Simulation summary

Formula; Case; Theory; Remark; Energy relative to the wurtzite phase [meV per formula unit]
rocksalt-structured AlN with substitutional Y at a cation fraction of 16.7%; zero stress, one Al40Y8N48 special quasirandom structure (SQS); r2SCAN+rVV10; this method missed its lab check; 326.5
NaCl-type AlN with 12.5% Li and 12.5% Ta substitution on the cation sublattice; zero stress, one Al36Li6Ta6N48 special quasirandom structure (SQS); DFT (PBEsol); the same calculation in r2SCAN+rVV10 missed its lab check; -62.3
layered hexagonal (held flat) GaN with Li on 12.5% of the cation sites and Hf on 25% of the cation sites; stress-free, one quasi-random Ga30Hf12Li6N48 cell; r2SCAN meta-GGA; not checked against measurements; 154.6
zinc-blende phase of Al0.75Sc0.25N in which beryllium substitutes for 8.33% of the cations and oxygen for 8.33% of the anions; zero stress, one Al32Sc12Be4N44O4 special quasirandom structure (SQS); HSE06 on r2SCAN+rVV10 geometries; not checked against measurements; 104.0